DFT results

Q: What does DFT-HSE06 give for MgIrRuMnC [Pmmm] (remark: not the ground state)?
A: The lowest optical phonon at the zone centre (negative if imaginary) is 127.6 cm⁻¹.

Task: estimate the WC result for AuVF6 [R-3].
Answer: lowest optical phonon at the zone centre (negative if imaginary) 61.97 cm⁻¹

Task: estimate the DFT-PBEsol result for Mg₂InSbO₆ [R3].
Answer: lowest optical phonon at the zone centre (negative if imaginary) 164.7 cm⁻¹, mean electronic relative permittivity 4.056, long-wavelength refractive index (mean over directions) 2.014 and birefringence (extraordinary less ordinary index) -0.005

Task: estimate the PET-OMAD-S (machine-learned potential) result for AuHgS [Cmcm] (remark: doubtful: it relaxed to a cell whose proportions differ from the given one's by over 8%).
Answer: lowest optical phonon at the zone centre (negative if imaginary) -96.71 cm⁻¹

Task: estimate the vdW-DF-cx result for CuSnSb [F-43m].
Answer: lowest optical phonon at the zone centre (negative if imaginary) 80.89 cm⁻¹

Task: estimate the rev-vdW-DF2 result for GaBr2I [C2/m].
Answer: lowest optical phonon at the zone centre (negative if imaginary) 47.99 cm⁻¹

Q: What does DFT-r2SCAN give for Bi₆Se₅ [C2/m]?
A: The lowest optical phonon at the zone centre (negative if imaginary) is -87.52 cm⁻¹.

Q: What does SevenNet-0 (machine-learned potential) give for Ti3PbO [Cmcm] (remark: doubtful: it relaxed to a cell whose proportions differ from the given one's by over 8%)?
A: The lowest optical phonon at the zone centre (negative if imaginary) is 46.59 cm⁻¹.

Task: estimate the HISS result for SrPtH₄ [Immm].
Answer: lowest optical phonon at the zone centre (negative if imaginary) 92.12 cm⁻¹

Task: estimate the MACE-MPA-0 (machine-learned potential) result for Pt₅Cu₃ [R-3m].
Answer: lowest optical phonon at the zone centre (negative if imaginary) 68.45 cm⁻¹

Q: What does DFT-PBEsol give for NbPt [P2/m]?
A: The lowest optical phonon at the zone centre (negative if imaginary) is 91.36 cm⁻¹, the reflectance at 589 nm is 59.48 %, the refractive index at 589 nm is 3.542, the extinction coefficient at 589 nm is 3.787, the refractive index at 193 nm is 1.517 and the extinction coefficient at 193 nm is 2.540.

Task: estimate the rev-vdW-DF2 result for CoAsO₄ [P2/m].
Answer: lowest optical phonon at the zone centre (negative if imaginary) 216.3 cm⁻¹

Q: What does r2SCAN+D3(BJ) give for beta-InSe [P6₃/mmc] (+1% uniaxial strain parallel to [0001])?
A: The lowest optical phonon at the zone centre (negative if imaginary) is 15.42 cm⁻¹.

Q: What does PET-OMAD-S (machine-learned potential) give for HfZr2Ag3 [I4/mmm]?
A: The lowest optical phonon at the zone centre (negative if imaginary) is 63.55 cm⁻¹.

Q: What does MACE-MPA-0 (machine-learned potential) give for Li₂SiTe₃ [Imm2]?
A: The lowest optical phonon at the zone centre (negative if imaginary) is 36.38 cm⁻¹.

Q: What does DFT-PBEsol give for Ba₆Pt₅O₁₅ [R32]?
A: The lowest optical phonon at the zone centre (negative if imaginary) is -258.3 cm⁻¹.